First-principles data

Formula & Case & Functional & Remark & Result \\
\hline
α-cristobalite SiO2(101) slab with single (Q3) silanols at a coverage of 4.9 nm⁻² & surface O atom (bonded to H and Si, and to Zr of the adsorbate; level with the adsorbate-free surface's top heavy atom) beside the adsorbed product of the step O-ZrCl3* + NH3 → O-ZrCl2(NH2)* + HCl (earlier: ZrCl4 binds at O-H and loses Cl as HCl), adsorption density 0.61 nm⁻² & r2SCAN on r2SCAN+rVV10 geometries & the product may have lower forms & Bader effective charge of oxygen in the ground state -1.47 e; final-state Bader charge of O, including the core-hole charge -1.04 e \\
am-HfO2 with a surface OH concentration of 6.7 per nm² & surface O atom (bonded to H and 2 Hf, and to Si of the adsorbate; 1.8 Å below the adsorbate-free surface's top heavy atom) beside intact adsorbed Si(OEt)4, adsorption density 0.84 nm⁻² & r2SCAN on r2SCAN+rVV10 geometries & one small patch, and a learned potential made the glass; a bond of the surface opens & Bader effective charge of oxygen in the ground state -1.40 e; final-state Bader charge of O, including the core-hole charge -0.92 e \\
bare α-Al2O3 (0001) substrate & O atom (bonded to H and C; donating an H bond to O) of intact adsorbed CF3COOH, adsorption density 0.73 nm⁻² & r2SCAN on r2SCAN+rVV10 geometries & at best metastable, as a reacted form is lower; a bond of the surface opens & Bader effective charge of oxygen in the ground state -1.25 e; final-state Bader charge of O, including the core-hole charge -0.73 e; change in adsorbate Bader electron population from the ground state to the core-hole state (overestimates electron transfer) 0.25 \\